DFT results

ωB97M-V//ωB97X-D3(BJ) run on the gas-phase dissociation TaCl4(OPh) → TaCl3(OPh) + Cl (remark: not checked against measurements) finished: bond dissociation energy at 0 K = 3.80 eV
rev-vdW-DF2//r2SCAN+rVV10 run on a-SiO₂ (4.1 OH/nm²), reaction [C4H9O3P]H* + MoOCl4 → [C4H9O3P]MoOCl3* + HCl at a full inhibitor layer of butylphosphonic acid (bound by BuPO3H2 + OH* → PC4H10O3* + H2O; 3.4 per nm²), 1.45 nm² of surface per supercell (remark: not checked against measurements; a chelated product may be lower; one patch of a glass that a learned potential made; the slab has a lower form) finished: ΔE_rxn (separated reactants → separated products) = 0.04 eV
r2SCAN+rVV10//rev-vdW-DF2 run on atomic Si adsorbed on Si-terminated tetragonal MoSi2(112) (remark: the same calculation in rev-vdW-DF2 missed its lab check) finished: formation energy relative to SiH₄(g) and H₂(g) = -0.07 eV
harmonic transition-state theory on r2SCAN+rVV10//rev-vdW-DF2 run on the reaction Al(N(CH3)2)3Cl* → Al(N(CH3)2)3* + Cl* on Al/Sc-terminated Al3Sc(111) (remark: the same calculation in rev-vdW-DF2 missed its lab check on barriers) finished: lg(k_fwd/s⁻¹) at 200 °C = 7.4, lg(k_fwd/s⁻¹) at 300 °C = 8.7, lg(k_fwd/s⁻¹) at 400 °C = 9.6, log10 kb (s⁻¹ per site, unit coverages) at 300 °C = 5.6
RPBE on rescaled r2SCAN geometries run on nickel silicide NiSi (#62), P bound to the Si vacancy (remark: not checked against measurements) finished: base-10 logarithm of the number of vacancies per host atom needed to bind half of the phosphorus atoms at 100 °C = -52.2, base-10 logarithm of the number of vacancies per host atom needed to bind half of the phosphorus atoms at 400 °C = -29.1, base-10 logarithm of the number of vacancies per host atom needed to bind half of the phosphorus atoms at 800 °C = -18.4
transition-state theory on r2SCAN-D4//PBE0-D3(BJ) run on the gas-phase reaction Mo(NEt2)6 → Mo(NHEt)(NEt2)5 + C2H4 (remark: not checked against measurements; the program warned about an electronic state; a species has a lower, rearranged form) finished: log10 of the high-pressure-limit unimolecular rate constant k∞ in s⁻¹ at 200 °C = -14.5, log10 of the high-pressure-limit unimolecular rate constant k∞ in s⁻¹ at 300 °C = -9.5, log10 of the high-pressure-limit unimolecular rate constant k∞ in s⁻¹ at 400 °C = -6.0
LDA run on bilayer of WSSe (S-W-Se from the bottom) on MoSSe (Se-Mo-S from the bottom) in AbA BcB stacking, stacking written from the bottom layer up, anion sites capitalized, lattice mismatch fully accommodated by strain (remark: not checked against measurements) finished: energy of the valence band top measured from the vacuum level above = -4.733 eV, conduction band edge with respect to the vacuum level above the slab = -3.924 eV
HSE06-D3(BJ) on r2SCAN+rVV10 geometries run on AbbA CbA structure of the antiparallel (AP) bilayer with SnS₂ above GaSe, stacking written from the bottom layer up, anion sites capitalized, lattice mismatch fully accommodated by strain (remark: not checked against measurements) finished: ΔV (top vacuum − bottom vacuum) = -36.3 mV
unimolecular rate theory on ωB97M-V//PBE0-D3(BJ) run on gaseous AlBr, 10 Pa in N₂ diluent (100 Pa) (remark: this method missed its lab check on main-group rates) finished: log10 of an upper bound on the total one-step unimolecular decomposition rate in s⁻¹ at 100 °C = -54.1, log10 of an upper bound on the total one-step unimolecular decomposition rate in s⁻¹ at 200 °C = -41.2, log10 of an upper bound on the total one-step unimolecular decomposition rate in s⁻¹ at 300 °C = -32.9, log10 of an upper bound on the total one-step unimolecular decomposition rate in s⁻¹ at 400 °C = -27.0
HSE06 on r2SCAN+rVV10 geometries run on 1L SnSe₂ on 1L HfSe₂ in parallel orientation with AbC BcA registry, stacking written from the bottom layer up, anion sites capitalized, lattice mismatch fully accommodated by strain (remark: not checked against measurements) finished: calculated bandgap = 1.2 eV
HSE06 on r2SCAN geometries run on low-density amorphous InGaZnO₄ (4.75 g/cm³), O atom (bonded to 2 In and 1 Ga at 1.82 to 2.22 Å), pristine, quenched model 4 (remark: such values missed their lab check; a learned potential made the glass; the sign means little, as η is near 1) finished: ¹⁷O QCC (C_Q) = 3.52 MHz
r2SCAN run on a Ga dangling bond (backed by three N) near the interface of Si3N4 on the polar faces of Al0.25Ga0.75N, 0.6 Å into the Al0.25Ga0.75N from interface 1, the metal face, (0001), of Al0.25Ga0.75N against Si3N4, total charge 0, reaction: Ga• + H2 → Ga-H + H (remark: one path at one site in one model; the released atom ends up bonded, not free; an end point may not be fully relaxed; more than one step, with one saddle converged; not checked against measurements) finished: energy of the transition state relative to the final state = 0.05 eV